Simulation summary

* La3PbN (Pm-3m): r2SCAN with the coupling to phonons Sommerfeld coefficient γ in r2SCAN 12.29 mJ/(mol K²)
* Mg-Ti-Rh compound MgTiRh$_{2}$ (Fm$\bar{3}$m): r2SCAN with the coupling to phonons Sommerfeld coefficient γ in r2SCAN 1.33 mJ/(mol K²)